Q: What does harmonic transition-state theory on RPBE//rev-vdW-DF2 give for the elementary step Mo(CH₃)Br₃* + * → MoBr₃* + CH₃* on Mo(110) (remark: the path may rise further; only an estimate, as no saddle converged; a reactant or product has no intact minimum; further bonds break past the saddle)?
A: The log10 of the forward rate constant in s⁻¹ (200 °C) is 11.3, the log10 of the forward rate constant in s⁻¹ (300 °C) is 11.5 and the log10 of the forward rate constant in s⁻¹ (400 °C) is 11.7.

Q: What does harmonic transition-state theory on r2SCAN+rVV10//rev-vdW-DF2 give for the surface reaction CH₃CH₂C(O)CHCCC(ads) + O(ads) → CH₃CHC(O)CHCCC(ads) + OH(ads) on Ir(211) (remark: the same calculation in rev-vdW-DF2 missed its lab check on barriers)?
A: The log10 of the forward rate constant in s⁻¹ (200 °C, per site at unit coverages) is -2.6, the log10 of the forward rate constant in s⁻¹ (300 °C, per site at unit coverages) is 0.0, the log10 of the forward rate constant in s⁻¹ (400 °C, per site at unit coverages) is 1.9 and the log10 of the backward rate constant in s⁻¹ (300 °C, per site at unit coverages) is -2.9.

Task: estimate the harmonic transition-state theory on rev-vdW-DF2 result for the elementary step N(CH₃)₃* → CH₃N(CH₂)CH₃* + H* at the Al/Ni-terminated (110) surface of NiAl (remark: this method missed its lab check on barriers).
Answer: log10 of the forward rate constant in s⁻¹ (200 °C) 0.3, log10 of the forward rate constant in s⁻¹ (300 °C) 2.4, log10 of the forward rate constant in s⁻¹ (400 °C) 3.9, log10 of the backward rate constant in s⁻¹ (300 °C, per site at unit coverages) 5.7 and log10 of the reaction probability per collision from the gas (300 °C) -6.2

Q: What does harmonic transition-state theory on RPBE//rev-vdW-DF2 give for the surface reaction RuF_ad → Ru_ad + F_ad on I/Ru(0001) (I precoverage 5.9 atoms nm⁻²) (cell cross-section 1.02 nm^2) (remark: the barrier may be too high, as the path starts above the reactants' lowest state)?
A: The log10 of the forward rate constant in s⁻¹ (200 °C) is 7.9, the log10 of the forward rate constant in s⁻¹ (300 °C) is 8.8, the log10 of the forward rate constant in s⁻¹ (400 °C) is 9.4 and the log10 of the backward rate constant in s⁻¹ (300 °C, per site at unit coverages) is 8.2.

Task: estimate the harmonic transition-state theory on rev-vdW-DF2 result for the reaction CHCHCH* + O* → CHCHC* + OH* on Rh(211) (remark: this method missed its lab check on barriers).
Answer: log10 of the forward rate constant in s⁻¹ (200 °C, per site at unit coverages) 3.1, log10 of the forward rate constant in s⁻¹ (300 °C, per site at unit coverages) 4.8, log10 of the forward rate constant in s⁻¹ (400 °C, per site at unit coverages) 6.0 and log10 of the backward rate constant in s⁻¹ (300 °C, per site at unit coverages) -1.0

Q: What does harmonic transition-state theory on optB88-vdW//rev-vdW-DF2 give for the reaction Al(CH3)2Cl* → Al(CH3)2* + Cl* on Al-terminated θ-CuAl2(001) precovered with 15.7 Al per nm² (cell cross-section 1.46 nm^2) (remark: the same calculation in rev-vdW-DF2 missed its lab check on clean surfaces' barriers; the surface itself rearranges)?
A: The log10 of the forward rate constant in s⁻¹ (200 °C) is 10.5, the log10 of the forward rate constant in s⁻¹ (300 °C) is 11.0, the log10 of the forward rate constant in s⁻¹ (400 °C) is 11.4, the log10 of the backward rate constant in s⁻¹ (300 °C, per site at unit coverages) is 11.2 and the log10 of the reaction probability per collision from the gas (300 °C) is 0.0.

Task: estimate the harmonic transition-state theory on optB88-vdW//rev-vdW-DF2 result for SiF₄(a) → SiF₃(a) + F(a) on the Si-terminated (110) face of Mo₃Si (remark: the same calculation in rev-vdW-DF2 missed its lab check on barriers).
Answer: log10 of the forward rate constant in s⁻¹ (200 °C) 4.9, log10 of the forward rate constant in s⁻¹ (300 °C) 6.0, log10 of the forward rate constant in s⁻¹ (400 °C) 6.9, log10 of the backward rate constant in s⁻¹ (300 °C, per site at unit coverages) 2.4 and log10 of the reaction probability per collision from the gas (300 °C) -6.5

Q: What does harmonic transition-state theory on r2SCAN+rVV10//rev-vdW-DF2 give for the reaction H2O* + O* → 2 OH* on Si-terminated hexagonal MoSi2(10-11) (remark: the same calculation in rev-vdW-DF2 missed its lab check on barriers)?
A: The log10 of the forward rate constant in s⁻¹ (200 °C, per site at unit coverages) is 11.2, the log10 of the forward rate constant in s⁻¹ (300 °C, per site at unit coverages) is 11.4, the log10 of the forward rate constant in s⁻¹ (400 °C, per site at unit coverages) is 11.5 and the log10 of the backward rate constant in s⁻¹ (300 °C, per site at unit coverages) is 2.9.

Q: What does harmonic transition-state theory on RPBE//rev-vdW-DF2 give for the elementary step SiHI₂* → SiHI* + I* at the Ni/Si-terminated (111) surface of NiSi?
A: The log10 of the forward rate constant in s⁻¹ (200 °C) is 11.2, the log10 of the forward rate constant in s⁻¹ (300 °C) is 11.5, the log10 of the forward rate constant in s⁻¹ (400 °C) is 11.7 and the log10 of the backward rate constant in s⁻¹ (300 °C, per site at unit coverages) is 4.7.

Q: What does harmonic transition-state theory on r2SCAN+rVV10//rev-vdW-DF2 give for the elementary step Ti(NH)Br₃* → Ti(NH)Br₂* + Br* at the N/Ti-terminated (100) surface of TiN (remark: the same calculation in rev-vdW-DF2 missed its lab check on barriers)?
A: The log10 of the forward rate constant in s⁻¹ (200 °C) is 5.4, the log10 of the forward rate constant in s⁻¹ (300 °C) is 6.7, the log10 of the forward rate constant in s⁻¹ (400 °C) is 7.6 and the log10 of the backward rate constant in s⁻¹ (300 °C, per site at unit coverages) is 9.9.

Task: estimate the harmonic transition-state theory on r2SCAN+rVV10//rev-vdW-DF2 result for CH₃C(CH₂)N(a) → CH₂C(CH₂)N(a) + H(a) on the Si-terminated (101̄2) face of TaSi₂ (remark: the same calculation in rev-vdW-DF2 missed its lab check on barriers; the surface itself rearranges).
Answer: log10 of the forward rate constant in s⁻¹ (200 °C) -1.3, log10 of the forward rate constant in s⁻¹ (300 °C) 1.1, log10 of the forward rate constant in s⁻¹ (400 °C) 2.8 and log10 of the backward rate constant in s⁻¹ (300 °C, per site at unit coverages) 3.3

Task: estimate the harmonic transition-state theory on RPBE//rev-vdW-DF2 result for the bond scission of adsorbed Ti(CH₃)I₃ that gives TiI₃* and CH₃* on the Al-terminated (110) surface of Al₃Ti.
Answer: log10 of the forward rate constant in s⁻¹ (200 °C) 10.6, log10 of the forward rate constant in s⁻¹ (300 °C) 11.1, log10 of the forward rate constant in s⁻¹ (400 °C) 11.5 and log10 of the backward rate constant in s⁻¹ (300 °C, per site at unit coverages) 8.2